Computed values

compound	symmetry	system	method	remark	result
hydroxylated (-111) face of monoclinic-phase ZrO2 bearing 4.5 bridging OH groups per square nanometer	-	O atom (bonded to Ru; accepting an H bond from O; one of 2 alike) of intact adsorbed RuO4, θ = 0.75 nm⁻²	r²SCAN on r²SCAN+rVV10 geometries	a bond of the surface opens; less sure, as electrons probably drifted into a level that the hole pulls down	Bader charge of O (with the core hole, counting its charge) -0.48 e; adsorbate's gain of Bader electrons with the core hole (which overstates the charge transfer) 0.57
reaction Rh(cod)* + O* → Rh(cyclo[CH2CH2CHCHCH2CHCHCH])* + OH* on Rh(211)	-	cod: 1,5-cyclooctadiene	RPBE//rev-vdW-DF2	-	activation barrier from the separately adsorbed reactants 1.23 eV
NH3(a) → NH2(a) + H(a) on the Mo(110) surface with a preadsorbed oxygen density of 10.7 atoms/nm²	-	lateral cell area: 1.12 nm²	r²SCAN+rVV10//rev-vdW-DF2	the same calculation in rev-vdW-DF2 missed its lab check on clean surfaces' barriers; the layer has a lower arrangement that the search missed; the barrier may be too high, as the path starts above the reactants' lowest state; any barrier to entering the layer is left out	energy of the transition state relative to the gas-phase reactant -0.25 eV
monoclinic ordered Ga0.125Al0.875N	Cm	W at the Al position (WAl), ordered alloy, Wyckoff position 4b, coordinated by 4 N at an average distance of 1.89 Å	r²SCAN with HSE06 band edges	-	zero phonon line (electron capture at charge +2) 2.93 eV; relaxation energy (electron capture at charge +2) 0.68 eV; mean phonon energy (electron capture at charge +2) 93 meV; lower bound on the Huang Rhys factor (electron capture at charge +2) 7.4; classical barrier to nonradiative capture (electron capture at charge +2) 1.84 eV; emission width at 300 K (electron capture at charge +2) 0.61 eV
the gas-phase dissociative electron attachment e⁻ + MgMe(OH) → Mg(OH) + CH3⁻	-	-	B2GP-PLYP-D3(BJ)//ωB97X-D3(BJ)	not checked against measurements	thermochemical threshold energy at 0 K 2.70 eV
β-Si3N4(0001) (6.0 NH2/nm², 6.0 NH/nm²)	-	C atom (in CH2O; bonded to 2 H and O, and to N of the surface) of reacted HCHO (turned into CH4NO (with NH2 from the slab, on Si)), θ = 0.67 nm⁻²	r²SCAN ΔSCF on r²SCAN+rVV10 geometries	not checked against measurements; other products may be lower	core-level C 1s binding-energy shift (relative to C bonded to 2 H and O in gaseous HCHO) -3.24 eV; initial-state part of the C 1s shift (relative to C bonded to 2 H and O in gaseous HCHO) -1.22 eV; final-state (screening) part of the C 1s shift (relative to C bonded to 2 H and O in gaseous HCHO) -2.02 eV
amorphous In-Ga oxide (In:Ga = 1:2)	-	O atom (bonded to 3 Ga; 2.74 Å from the defect) at an O vacancy (charge 0; the missing O was bonded to 2 In and 2 Ga; nearest metals Ga at 1.5 Å, In at 1.9 Å, In at 2.3 Å, Ga at 2.5 Å and Ga at 3.4 Å)	HSE06 on r²SCAN geometries	such values missed their lab check; a learned potential made the glass	quadrupole coupling C_Q of ¹⁷O 4.93 MHz
(101) face of alpha-cristobalite SiO2 carrying 4.9 hydroxyls per square nanometre as single silanols	-	C atom (in C9H17N2Zr; bonded to 3 H and N; one of 4 alike) of the adsorbed product of the step O-H* + ZrCp(NMe2)3 → O-Zr(C5H5)(NMe2)2* + HNMe2, θ = 0.61 nm⁻²	r²SCAN ΔSCF on r²SCAN+rVV10 geometries	its lab check passed, but had no case like this; the product may have lower forms	core-level C 1s binding energy (from the vacuum level of the adsorbate-free surface, calibrated to one measured line) 291.19 eV
B3 AlP	-	C interstitial (C(i))	DD-RSH-CAM	a lower state may be missing; a charge may not be stable; this method missed its lab check	lowest stable charge -2 e
adjacent Se vacancies on opposite sides of the layer in free-standing monolayer 1T-ZrSe2	-	-	rev-vdW-DF2	depends on the cell's size; the same atoms are lower as another defect; its spin or shape changed in this method; not checked against measurements	binding energy (positive if they attract) (between neutral defects) -0.71 eV
gaseous MeCN	-	name: acetonitrile	ωB97M-V//ωB97X-D3(BJ)	-	change in the cation's energy on relaxing from the neutral's geometry -0.27 eV
gas-phase reaction In(NH2)2(NMe2) → In(NH2)2 + NMe2	-	-	PBE0-D3(BJ)	not checked against measurements	bond dissociation enthalpy at 298 K 221.1 kJ/mol; reaction entropy at 298 K and 1 bar 178 J/(mol K)
amorphous ternary oxide containing indium and gallium in a mole ratio of 3 to 1	-	O atom (bonded to 2 In and 1 Ga; 2.58 Å from the defect) at an O vacancy holding two H (charge +2; as one H on metal and a hydroxyl; the missing O was bonded to 2 In and 2 Ga; nearest metals Ga at 2.0 Å, In at 2.2 Å, Ga at 2.2 Å, In at 2.7 Å and Ga at 3.4 Å)	LAK on r²SCAN geometries	such values missed their lab check; a learned potential made the glass	quadrupole coupling C_Q of ¹⁷O 5.02 MHz
elementary step CH3NCH* → CH2NCH* + H* on the Si-terminated (011) surface of IrSi (axes b < a < c)	-	-	rev-vdW-DF2	-	C-H distance in the transition state (breaking bond) 1.66 Å; magnitude of the transition state's imaginary frequency (rigid slab) 590 cm-1; net Bader charge on the adsorbate in the transition state -0.69 e; zero-point correction to the forward barrier -0.19 eV
orthorhombic SiTi	Pnma	freestanding 0.33 nm (100) film, [010] transport at 300 K, 4 atomic layers, two Ti-terminated surfaces with an as-cut outer Ti–Si interlayer distance of 0.86 Å	RPBE on rescaled r²SCAN geometries	not checked against measurements; very sensitive to the Fermi level	ballistic conductance per width 1.09 G₀/nm; ballistic conductance per cross-sectional area 0.256 ×10¹⁵ S/m²; ratio to the bulk's ballistic conductance per area 1.01; ratio to the bulk's conductivity (at the same constant relaxation time) 0.691
gas-phase reaction WEt6 → WEt5 + Et	-	-	ωB97M(2)//PBE0-D3(BJ)	-	bond dissociation enthalpy at 298 K 148.9 kJ/mol
Mo adatom on a free-standing 1H-MoS2 monolayer with two neighbouring V_S2 column vacancies, top and bottom S missing in each	-	-	HSE06+rVV10 on r²SCAN+rVV10 geometries	the same calculation in r2SCAN+rVV10 missed its lab check	binding energy (at its deepest site, against the free atom, positive if bound) 5.04 eV; energy relative to an adatom on the pristine sheet (at its deepest site) -3.83 eV
tetragonal rutile O2Sn	-	F at the O position (FO), defect charge of +1	PBEsol	-	on-site force constant of F (softest direction) 2.6 eV/Å²; on-site force constant of F (intermediate direction) 6.0 eV/Å²; on-site force constant of F (stiffest direction) 11.0 eV/Å²
oxygen vacancy defect in an amorphous HfO2 capacitor with top and bottom Pt(111) electrodes	-	amorphous HfO2 region, 3.7 Å away from the last atomic plane of the electrode at interface 2, bonded to 4×Hf, 9.9×10¹³ cm⁻²	LAK	one site in one model; includes another atom's leaving its site; includes a wider rearrangement of the stack; another form of the defect shifts it differently; run without spin; only its sign was checked against measurements	shift of the electron barrier (positive if the effective work function rises) -1.02 eV
e + Se(OH) → Se+ + OH- + e (ion-pair production, gas phase)	-	-	PBE0-D3(BJ)//ωB97X-D3(BJ)	not checked against measurements	thermochemical threshold energy at 0 K 10.97 eV
Au adatom on freestanding monolayer 1T-ZrS2	-	-	HSE06	depends on the cell's size; such values missed their lab check	transition level above valence band (0/-1) 2.11 eV; transition level below conduction band (0/-1) -0.05 eV; transition level relative to the vacuum level (0/-1) -5.00 eV
an isolated pair of neutral Sb and Os atoms	-	lowest electronic state found, head-on collision, by centre-of-mass energy	scalar-relativistic CCSD(T)	not checked against measurements; lacks spin-orbit coupling, which matters here	distance of closest approach (at 1 eV) 1.943 Å; distance of closest approach (at 3 eV) 1.872 Å; distance of closest approach (at 10 eV) 1.725 Å; distance of closest approach (at 30 eV) 1.526 Å; distance of closest approach (at 100 eV) 1.257 Å; distance of closest approach (at 300 eV) 1.004 Å
cleavage of the Si–O bond by HCl in water for the Si(OH)3-OSiH3 cluster model of SiO2	-	reactants plus 3 explicit H2O, preformed etchant complex conc. 1 M, associative mechanism	LC-ωPBE-D3(BJ)/SMD//B3LYP-D4	this method missed its lab check; the change with temperature is unreliable	log10 of the Eyring rate per bond in s⁻¹ (80 °C, 1 mol/L of preassociated etchant) -1.7
cleavage of the Si–C bond in Si(OH)3-CH2SiH3 (model cluster for SiC or SiCO) by aqueous F⁻	-	no further explicit waters, etchant at 1 mol/L, associative path	r²SCAN-D4/SMD//B3LYP-D4	this method missed its lab check; the change with temperature is unreliable; B3LYP-D4 and ωB97M-V disagree, so the saddle may be misplaced; with so few waters the separated reactants lie too high, so the etchant seems too reactive	log10 of the Eyring rate per bond in s⁻¹ (80 °C, 1 mol/L of etchant) 0.6